crystal	space group	system	functional	remark	energy relative to the Pmc21 order [meV/atom]
InGaAsP	P1	-	PET-OMat-S (machine-learned potential)	-	15.95
MgZnO2	Cm	-	hybrid DFT (HSE06)	doubtful: it includes the strain energy of another functional's geometry	0.632
SnGeSe2	P21/m	Pm configuration, 0% heteroatomic pairs	rev-vdW-DF2	-	6.377
Hg2SSe	P3m1	-	Stillinger-Weber (force field)	-	3.352